r2SCAN+rVV10//rev-vdW-DF2 predicts that the elementary step BHI* + * → BI* + H* on Mo(110) (remark: not checked against measurements) has a ΔEr (each adsorbed species calculated separately) of -0.14 eV. harmonic transition-state theory on RPBE//rev-vdW-DF2 gives CHCHCHCCH(ads) → CHCHCH(ads) + CHC(ads) on RhSi(011) with Si termination, MnP structure type, axes b < a < c a log₁₀ of the forward rate constant kf (s⁻¹) at 200 °C of 0.6, a log₁₀ of the forward rate constant kf (s⁻¹) at 300 °C of 2.9, a log₁₀ of the forward rate constant kf (s⁻¹) at 400 °C of 4.5 and a common logarithm of the rate constant of the back reaction in s⁻¹ per site, at 300 °C and unit coverages of 2.2. HSE06 gives Sr_Si in zinc-blende Ge0.5Si0.5 a minimum Sr–Ge interatomic distance in charge state +1 of 2.80 Å, a distance of the Sr atom from the lattice site, charge +1 of 1.23 Å, a minimum Sr–Ge interatomic distance in charge state 0 of 2.79 Å, a distance of the Sr atom from the lattice site, charge 0 of 1.23 Å, a minimum Sr–Ge interatomic distance in charge state -1 of 2.80 Å and a distance of the Sr atom from the lattice site, charge -1 of 1.22 Å. PBEsol predicts that the band of the antisymmetric deformation of CH3 bonded to In (4 modes per cell) at the reacting site after the step O-H* + InMe3 → O-InMe2* + CH4 on α-cristobalite SiO2(101) with 4.9 single silanols per nm² (1.6 nm² cell) (remark: such values missed their lab check in r2SCAN+rVV10; the product may have lower forms) has an intensity-weighted average harmonic wavenumber of 1378 cm-1. B2GP-PLYP-D3(BJ)//ωB97X-D3(BJ) gives the gas-phase ion-pair formation e⁻ + SiH(OMe)3 → Si(OMe)3⁺ + H⁻ + e⁻ (remark: not checked against measurements) a thermochemical threshold Eth(0 K) of 9.51 eV. HSE06 (partly with r2SCAN force constants) + T-matrix and Boltzmann transport gives Y_Ga in GaInZnO4 (space group R3m) (ordered structural model, uncharged defect, orientation-averaged) (remark: the same calculation in r2SCAN missed its lab check; the real, disordered material conducts heat much less well) a defect concentration at which κ_latt(300 K) is 10% below its defect-free value of 1.1e+20 cm⁻³. RPBE + transition-state theory with r2SCAN vibrations predicts that AlAu (space group P21/m) (0.2 at.% Au-rich, unit cell with β = 92°) (remark: the same calculation in r2SCAN missed its lab check on diffusion in compounds; a lower path may exist) has an activation energy for net-transport (non-tracer) diffusion of whole formula units along the b axis at 300 °C of 0.56 eV, a base-10 logarithm of the formula-unit diffusion coefficient for net, non-tracer transport along [010], in cm²/s, at 100 °C of -14.4, a base-10 logarithm of the formula-unit diffusion coefficient for net, non-tracer transport along [010], in cm²/s, at 300 °C of -11.4 and a base-10 logarithm of the formula-unit diffusion coefficient for net, non-tracer transport along [010], in cm²/s, at 400 °C of -10.7. ωB97X-D3(BJ) predicts that gaseous c-C3F6⁺ (doublet, rearranged, cation of: hexafluorocyclopropane) has a Hirshfeld q_min(F) of 0.00 e, a highest q_Hirshfeld among the F atoms of 0.07 e, a Hirshfeld q_min(C) of 0.15 e, a highest q_Hirshfeld among the C atoms of 0.28 e, a lowest spin population on an individual fluorine atom from Hirshfeld analysis of 0.02 and a highest F Hirshfeld spin population of 0.07. PBEsol gives Ni_5/θ-TaN(0001)-Ta (clean surface, Ta-terminated) (lowest-energy structure found, unreacted with the surface) (remark: the same calculation in r2SCAN+rVV10 missed its lab check) a cluster binding energy per atom vs. separated adatoms on the surface (positive = bound) of 0.12 eV, a dissociation energy for loss of one atom as an isolated adatom of 0.29 eV, a per-atom energy with the bulk metal as zero of -0.31 eV, a per-atom atomization energy of the supported cluster, to free atoms and the bare surface of 5.77 eV and an E_3 + E_2 − EN (adsorbed clusters, N the total number of atoms) of 0.36 eV. r2SCAN-D4//ωB97X-D3(BJ) predicts that the gas-phase dissociative ionization e⁻ + HNsBu2 → CH3CHNHCH(CH3)CH2CH3⁺ + C2H5 + 2 e⁻ (parent molecule: di-sec-butylamine) has a thermochemical threshold Eth(0 K) of 8.10 eV. LC-ωPBE-D3(BJ)/SMD//B3LYP-D4 predicts that the aqueous cleavage of the Si-O bond of SiH-O at a corner of the cage Si4O6, whose other corners bear H (a cluster model of hydrogen silsesquioxane) by F⁻ (3 additional explicit H₂O, etchant at 1 mol L⁻¹, associative reaction path) (remark: this method missed its lab check; the change with temperature is unreliable; rough, as its top isn't a saddle) has a log10 k (Eyring, per bond, k in s⁻¹, 80 °C, 1 M etchant) of 4.6. r2SCAN on r2SCAN+rVV10 geometries predicts that a C atom (in C3H7Cl2Si; bonded to 2 H and 2 C) of the adsorbed product of the step O-H* + Si(nPr)Cl3 → O-Si(nPr)Cl2* + HCl on surface-hydroxylated m-HfO2(-111) (2.3 OH_t and 2.3 OH_br per nm²) (surface coverage 0.76 nm⁻²) (remark: the product may have lower forms) has a Bader effective charge of carbon in the ground state of 0.08 e, a Bader charge on core-ionised C, counting the hole's positive charge of -1.05 e and a core-hole-induced increase in the adsorbate's Bader electron count (overestimates CT) of 0.12.